Task: estimate the DFT-PBEsol result for NiMnF4 (Cmmm) (lattice parameters set to FeNiF4 values).
Answer: net spin moment 1.15 μ_B/atom

Task: estimate the PBE+U result for Cr4MgCaO8 (Pmmn).
Answer: net spin moment 0.00 μ_B/atom

Q: What does DFT-PBE give for MnMgTe2 (P-4m2) (uniaxial [001] strain of +2.4%, laterally clamped)?
A: The net spin moment is 0.00 μ_B/atom.

Q: What does DFT-PBE give for Sn2Co3Mn3 (P-4m2) (ε_biax = -2.4% in the (001) plane, all other strains zero)?
A: The net spin moment is 1.47 μ_B/atom.

Task: estimate the DFT-PBE result for MnFePt2Ni4 (C2/m) (+1.5% uniaxial strain along [001]).
Answer: net spin moment 1.22 μ_B/atom

Task: estimate the DFT (LDA) result for Mn2GaAlPb2 (P4mm) (remark: doubtful: the result may owe much to the strain of another method's geometry).
Answer: net spin moment 0.92 μ_B/atom

Q: What does DFT (r2SCAN) give for VTa3S10 (P4mm) (at a pressure of 4 GPa)?
A: The net spin moment is 0.06 μ_B/atom.

Q: What does DFT-PBE give for Y3Ni13B2 (P6/mmm) (+1.5% biaxial strain in the (0001) plane)?
A: The net spin moment is 0.07 μ_B/atom.
When unstrained Y3Ni13B2 (phase not stated) is measured, the saturation moment per atom is 0.0139 μB (5 K, in 5 T, weak ferromagnetism).